Computed values

compound & symmetry & system & functional & remark & highest zone-center phonon [cm⁻¹] & lab value \\
\hline
Na5 Np1 O6 & C2/m & - & PBEsol & without LO-TO splitting & 675 & - \\
Cu5 Ni1 Pt2 & Pmmm & - & EAM (force field) & doubtful: it relaxed to a cell whose proportions differ from the given one's by over 8%; without LO-TO splitting & 282 & - \\
As1 F1 O4 Ti1 & C2/m & - & SevenNet-0 (machine-learned potential) & without LO-TO splitting & 939 & - \\
hcp elemental magnesium & - & biaxially strained by +1% in the (0001) plane & LDA & doubtful: the k-mesh, or the interpolation on it, may be too coarse; without LO-TO splitting & 258 & unstrained Mg (hcp, P63/mmc): highest zone-centre phonon 241 cm⁻¹ (290 K, Γ3+ mode, from force-constant fit to measured phonon data) \\
ordered Mg$_{0.5}$Zn$_{0.5}$InSn & Ibam & - & PBEsol & without LO-TO splitting & 232 & - \\
Cd2Zn2Se3Te & P3m1 & - & Stillinger-Weber (force field) & without LO-TO splitting & 314 & - \\
Ge1 O8 Pb1 Zn4 & C2/m & - & SevenNet-l3i5+D3(BJ) (machine-learned potential) & without LO-TO splitting & 607 & - \\
Co1 Fe1 Ni1 & Pnma & - & EAM (force field) & without LO-TO splitting & 300 & - \\
Nb4 Ni9 Ti2 & C2/m & - & MACE-MPA-0 (machine-learned potential) & without LO-TO splitting & 236 & - \\
CrPt & Pmma & - & LDA & not the ground state; doubtful; without LO-TO splitting & 273 & - \\
MgIrRuFeC & Pmmm & - & HSE06 & not the ground state; without LO-TO splitting & 616 & - \\
Mg1 S6 Zn5 & C222 & - & PBEsol & without LO-TO splitting & 378 & - \\
Ag1 In4 Ni7 & Imm2 & - & MACE-MPA-0 (machine-learned potential) & without LO-TO splitting & 266 & - \\
CdZn5Ga4 & R-3m & - & SevenNet-l3i5 (machine-learned potential) & without LO-TO splitting & 153 & - \\
ordered In$_{0.5}$Ga$_{1.5}$Al$_{2}$NSb$_{3}$ & Cm & - & SevenNet-0 (machine-learned potential) & without LO-TO splitting & 402 & - \\
Ag2 Cu1 Fr3 P2 & C2/m & - & PET-MAD-S 1.6 (machine-learned potential) & without LO-TO splitting & 333 & - \\
Ga1 Lu1 O3 & P2/m & - & SevenNet-0+D3(BJ) (machine-learned potential) & without LO-TO splitting & 973 & - \\
ordered K$_{0.5}$Na$_{0.5}$TaO$_{3}$ & Amm2 & pressure: 7.5 GPa & PBEsol & without LO-TO splitting & 929 & - \\
B2 AgSc & Pm-3m & +1% biaxial strain in the (001) plane & LDA & without LO-TO splitting & 170 & - \\
Al7P3AsSb3 & Imm2 & - & PET-OMAD-S (machine-learned potential) & without LO-TO splitting & 340 & - \\
Cs1 O8 S2 V1 & C2/m & - & PET-OMat-S (machine-learned potential) & without LO-TO splitting & 1199 & - \\
Li2 Nb1 Se4 V1 & P$\bar{6}$m2 & - & PBEsol & without LO-TO splitting & 398 & - \\
ZrTa7 & P4/mmm & - & MACE-MPA-0 (machine-learned potential) & without LO-TO splitting & 147 & - \\
C$_{7}$H$_{5}$F$_{2}$NO & P2$_{1}$ & - & rVV10 & without LO-TO splitting & 3196 & - \\